Simulation summary

| formula | system | theory | remark | imaginary mode frequency of H, lowest of three, host atoms frozen [cm-1] | frozen-host H vibrational frequency ν_2 (second of three in ascending order) [cm-1] | highest of the three local vibrational mode (LVM) frequencies of H in the frozen host [cm-1] |
|---|---|---|---|---|---|---|
| an extra H atom in amorphous W36Si14N50 | in one cell, at the highest saddle of the easiest endless path, with nearby atoms Si 1.63, W 1.76, N 2.09 Å away | r²SCAN | a learned potential made the glass | 479 | 1445 | 1845 |
| an extra H atom in amorphous W64B20N16 | in one cell, at the highest saddle of the easiest endless path, with nearby atoms W 1.79, W 1.81, W 1.83 Å away | r²SCAN | a learned potential made the glass | 803 | 1619 | 1874 |